Simulation summary

diamond cubic Si in Fd-3m, Au on Si's site next to Ga on Si's site, net spin 1 μB at charge -1 and 0 μB at charge -2 | HISS | ΔQ (-1/-2): 2.31 amu^½ Å | max. atomic displacement, -1/-2: 0.11 Å
an O vacancy near the interface of Si2N2O on Si(001), 4.0 Å into the amorphous Si2N2O from interface 1, at a site bonded to 2 Si | HSE06 (remark: one site in one model; one charge is only metastable; this method missed its lab check; includes rebonding) | ΔQ (+1/0): 9.5 amu^½ Å
α-quartz SiO2 in P3221, F on O's site next to Mg on Si's site, net spin 0 μB at charge +1 and 1 μB at charge 0 | DD-r2SCAN (remark: it has rearranged away from the named sites) | ΔQ (+1/0): 13.51 amu^½ Å | max. atomic displacement, +1/0: 1.62 Å
zircon-type hafnium silicate, vanadium-on-hafnium substitution, net spin 1 μB at charge 0 and 2 μB at charge -1 | HSE06 | ΔQ (0/-1): 2.54 amu^½ Å | max. atomic displacement, 0/-1: 0.35 Å
o-hafnium oxide in Pca2₁, No. 29, lanthanum-on-hafnium substitution (LaHf), net spin 3 μB at charge +2 and 2 μB at charge +1 | r²SCAN (remark: the same atoms are lower as another defect; the spin is unsure; one charge would lose its carrier to a band) | ΔQ (+2/+1): 2.74 amu^½ Å | max. atomic displacement, +2/+1: 0.23 Å
2H-tungsten diselenide, hydrogen at an interstitial site (Hᵢ), net spin 0 μB at charge +1 and 1 μB at charge 0 | HSE06 | ΔQ (+1/0): 3.84 amu^½ Å | max. atomic displacement, +1/0: 0.19 Å
corundum (alumina), hafnium–hydrogen defect pair (Hf_Al–Hᵢ), net spin 0 μB at charge +2 and 1 μB at charge +1, in a metastable form at charge +2 | r²SCAN (remark: one charge is never the lowest (negative U); the pair isn't bound at some charges) | ΔQ (+2/+1): 2.33 amu^½ Å | max. atomic displacement, +2/+1: 1.11 Å
c-indium oxide, arsenic-on-oxygen substitution (AsO), net spin 1 μB at charge +2 and 0 μB at charge +1 | r²SCAN (remark: it has rearranged away from the named sites; one charge is never the lowest (negative U)) | ΔQ (+2/+1): 2.49 amu^½ Å | max. atomic displacement, +2/+1: 0.11 Å
monoclinic IGZO (InGaZnO₄) in P2/m, No. 10, aluminum–vacancy defect pair (AlGa–VZn), with its cations ordered, net spin 1 μB at charge +1 and 0 μB at charge 0 | r²SCAN (remark: one charge is never the lowest (negative U); the spin is unsure) | ΔQ (+1/0): 3.47 amu^½ Å | max. atomic displacement, +1/0: 0.32 Å
cubic yttrium oxide in Ia-3, No. 206, vacancy on the yttrium sublattice (VY), on the Y site with 6 O neighbours at a mean 2.28 Å, net spin 1 μB at charge -2 and 0 μB at charge -3 | HSE06 (remark: one charge is never the lowest (negative U)) | ΔQ (-2/-3): 2.67 amu^½ Å | max. atomic displacement, -2/-3: 0.16 Å
alpha-gallium nitride, aluminum–vacancy defect pair (AlGa–VGa), net spin 2 μB at charge +1 and 3 μB at charge 0, in a metastable form at charge +1 | r²SCAN (remark: may be a broken-symmetry spin state; the spin is unsure) | ΔQ (+1/0): 1.15 amu^½ Å | max. atomic displacement, +1/0: 0.06 Å
4H-silicon carbide, magnesium–carbon defect pair (Mg_Si–Cᵢ), on the quasi-cubic site of Si, net spin 0 μB at charge +2 and 1 μB at charge +1, in a metastable form at charge +1 | r²SCAN (remark: the same atoms are lower as another defect) | ΔQ (+2/+1): 1.23 amu^½ Å | max. atomic displacement, +2/+1: 0.16 Å